Simulation summary

α-cristobalite SiO2(101) with 4.9 Cl per nm², inhibitor layer of aniline (bound by aniline + Cl* → C6H6N* + HCl), 1.63 nm² cell
functional: optB88-vdW//r2SCAN+rVV10
remark: r2SCAN+rVV10 missed its lab check on layers' densities and losses; this layer may not form
reaction energy per added molecule from 3.7 to 4.3 per nm²: -0.26 eV
reaction energy per added molecule from 4.3 to 4.9 per nm²: -0.27 eV

amorphous InGaZnO4 (a-InGaZnO4), O atom (bonded to 2 In and 2 Zn; 2.74 Å from the defect) at an O vacancy (charge 0; the missing O was bonded to 1 In and 2 Ga; nearest metals Ga at 1.6 Å, Ga at 1.8 Å, In at 2.3 Å, Zn at 2.9 Å and Zn at 3.0 Å)
functional: r2SCAN
remark: such values missed their lab check; a learned potential made the glass
nuclear quadrupole coupling constant C_Q of ¹⁷O: -2.69 MHz
EFG asymmetry parameter η: 0.23

monoclinic ZrO2, germanium on the zirconium site (Ge_Zr), charge -2, atom: Ge with 3 O at 1.94 to 2.03 Å, part of the defect
functional: r2SCAN ΔSCF
remark: such values missed their lab check
ΔEB(Ge 2p) relative to Ge_Zr (q = 0): -2.19 eV
Ge 2p initial-state CLS vs. Ge_Zr (q = 0): -2.20 eV
Ge 2p XPS shift due to final-state effects (referenced to germanium substituting for zirconium in the 0 charge state): 0.01 eV

amorphous Ga2O3 (a-Ga2O3), O vacancy (charge +1; the missing O was bonded to 4 Ga; nearest metals Ga at 1.8 Å, Ga at 2.2 Å, Ga at 2.2 Å, Ga at 2.3 Å and Ga at 3.4 Å)
functional: HSE06 on r2SCAN geometries
remark: not checked against measurements; a learned potential made the glass; this form is never the stable one in HSE06
root-mean-square width of the entire electron spin resonance spectrum arising from indium, gallium and hydrogen hyperfine interactions: 120.5 mT
residual In, Ga and H hyperfine-induced ESR width without the dominant nucleus (SD of the full spectrum about its centre): 3.5 mT
participation ratio (PR) of the spin density as a fraction of a roughly 180-atom cell: 0.023

a-In–Ga–Zn–O with cation ratio In:Ga:Zn = 4:1:1, O atom (bonded to 1 In, 1 Ga and 2 Zn; 2.91 Å from the defect) at interstitial H (charge -1; as H on metal; nearest metals In at 1.8 Å, In at 1.9 Å, Zn at 3.1 Å, In at 3.3 Å and Ga at 3.3 Å)
functional: r2SCAN
remark: not checked against measurements; a learned potential made the glass; usually not the lowest form at this charge; without the cell's charged background, about 0.2 eV higher per unit of positive charge; with the core hole its sign may differ
O 1s binding energy shift in the initial-state approximation, relative to the O mean in the pristine film: -0.03 eV
defect-induced initial-state shift in the O 1s binding energy of the same atom: 0.02 eV

gaseous GeH(NH2)2⁻, singlet, anion of: diamidohydridogermanium
functional: ωB97X-D3(BJ)
ZPE: 1.554 eV
lowest normal-mode frequency (harmonic): 207 cm⁻¹
highest harmonic frequency ω_max: 3585 cm⁻¹

isolated Mo atom adsorbed on Cu(111) covered by two pseudomorphic Co overlayers
functional: PBEsol
remark: the added element's arrangement is assumed
minimum adatom–Co distance in the ground-state adsorption geometry: 2.18 Å
adsorption height at the most stable site, measured from the clean surface's topmost atom: 1.51 Å
Bader charge in the most favourable adsorption site: 0.42 e
magnitude of the Hirshfeld atomic spin population N↑ − N↓ of the adatom at the minimum-energy site: 0.75 μ_B
hcp versus fcc hollow energy difference, hcp minus fcc: -0.413 eV

polar o-HfO2 co-doped on the cation sublattice with Mg (6.25%) and Ta (12.5%), fully relaxed, one Hf26Ta4Mg2O64 special quasirandom structure (SQS), single-domain, x_1 along the long axis and x_3 along P, with P referenced to fluorite
functional: PBEsol
remark: not checked against measurements
stiffness matrix element C44: 85 GPa
stiffness matrix element C55: 83 GPa
stiffness matrix element C66: 123 GPa